Simulation summary

compound	space group	system	functional	remark	result	experiment
Al₄GaB₇P₁₂	P3m1, no. 156	far configuration	SCAN+rVV10	doubtful: it includes the strain energy of another functional's geometry	pair binding energy (negative = bound) -0.607 eV	-
Co₃Zn	R-3m, no. 166	(10-10) surface plane, 4.3 Å slab	DFT-HSE06	-	magnetic moment per atom 1.40 μB per atom	-
WReS3Se	Cm	-	HISS+SOC	-	electronic density of states near the Fermi level (within about 0.2 eV) 0.310 states/eV per atom	-
La₂RuZn₃	R-3m, no. 166	neutral La vacancy defect (Vac_La), relative to the pure elements, supercell of 24 atoms	r2SCAN-L	doubtful: it includes the strain energy of another functional's geometry	energy of formation 0.73 eV	-
SrGa₂Al₆	P4/mmm, no. 123	Ni-for-Al substitution (Ni_Al) (site 2 of 3), 1/24 substitution	r2SCAN+rVV10	doubtful	electronic density of states near the Fermi level (within about 0.4 eV) 0.376 states/eV per atom	-
TiIrO₄	Pmn2₁, no. 31	(010) surface plane, 9.1 Å slab	DFT (LDA)	-	E_vac − E_F 6.27 eV	-
LiO₂Cl	P4₂/ncm, no. 138	2D slab, 1 ML	HSE06+D3	-	calculated bandgap 5.45 eV	-
Sr₄RhAg₂	C2/m, no. 12	(110) surface plane, 4.4 Å slab	SOGGA	doubtful: it includes the strain energy of another functional's geometry	E_surf 0.66 J/m2	-
KAg₂PSe₄	I-42m, no. 121	(100) surface plane, 6.8 Å slab	MS0	-	E_vac − E_CBM 3.16 eV	-
MgTb	Pm-3m	Mn substituting for Mg, 25% Mn	DFT-r2SCAN	-	electronic density of states near the Fermi level (within about 0.4 eV) 2.079 states/eV per atom; spin polarization near the Fermi level -56.69 %; total magnetization of the cell 28.89 μ_B; largest on-site spin moment 5.988 μ_B	-
PdNiSn4	P4/mmm	(101) surface, 3.7 Å film	DFT-r2SCAN	doubtful	electronic density of states near the Fermi level (within about 0.2 eV) 0.634 states/eV per atom	-
In₂Ga₃AsSb₄	Imm2, no. 44	(100) surface plane, 6.6 Å slab	DFT-HSE06	doubtful: it includes the strain energy of another functional's geometry	E_surf 0.50 J/m2	-
ordered Mg₀.₇₅Hg₀.₂₅S	Cmmm, no. 65	neutral Hg vacancy defect (Vac_Hg), relative to the pure elements, supercell of 32 atoms	DFT-HSE06	doubtful: it includes the strain energy of another functional's geometry	energy of formation 2.55 eV	-
Fe5Ir	Cmmm	(010) surface, 8.6 Å film	DFT-r2SCAN	-	mean nearest-neighbour distance 2.479 angstrom; film thickness measured between the outermost atomic centers 7.272 angstrom; minimum interatomic distance 2.473 angstrom	-
LaScCuNi₃	P3m1, no. 156	-	DFT-PBEsol	-	calculated bandgap 0.00 eV	-
MnPd	P4/mmm, no. 123	-	DFT (LDA)	not the ground state	calculated bandgap 0.00 eV	-
Ga₄AlIn₃As₆Sb₂	Cm, no. 8	-	PET-MAD-S 1.6 (machine-learned potential)	-	V/N 26.4 A^3/atom	-
fluorite-type PtSn₂	-	Ta-for-Pt substitution (Ta_Pt), 1/8 substitution	DFT-PBEsol	-	electronic density of states near the Fermi level (within about 0.4 eV) 0.441 states/eV per atom	-
La₃Ni₇Cu₂	C2/m, no. 12	-	DFT-PBEsol	doubtful: it relaxed to a cell whose proportions differ from the given one's by over 8%	electronic density of states near the Fermi level (within about 0.4 eV) 0.653 states/eV per atom; Voigt–Reuss–Hill shear modulus 40.10 GPa; E_VRH 108.9 GPa; C11 187.5 GPa; C12 108.9 GPa; C13 88.28 GPa	-
SrY₃In₂	Pmc2₁, no. 26	(110) surface plane, 14.0 Å slab	DFT-PBEsol	-	mean nearest-neighbour distance 3.161 angstrom; film thickness measured between the outermost atomic centers 12.45 angstrom; minimum interatomic distance 3.029 angstrom	-
In₂Al₂PSb₃	P-4m2, no. 115	-	DD-r2SCANH	-	calculated max. energy gap near E_F 1.033 eV; calculated occupied-unoccupied gap 1.033 eV	-
chromium monoboride (CrB)	Cmcm, no. 63	(100) surface plane, 4.3 Å slab	DFT (LDA)	-	E_vac − E_F 4.60 eV	CrB (Cmcm): work function = 3.02 eV (extrapolated to 0 K from linear high-temperature dependence)
TiAlNb₂C₄	P-1, no. 2	neutral C vacancy defect (Vac_C) (next to 1 Al, 3 Nb and 2 Ti), relative to the pure elements, supercell of 32 atoms	DFT-PBEsol	-	energy of formation 0.31 eV	-
niobium(II) sulfide (NbS)	P3m1, no. 156	Ag-for-Nb substitution (Ag_Nb), 1/18 substitution	AM05	-	electronic density of states near the Fermi level (within about 0.4 eV) 0.569 states/eV per atom	-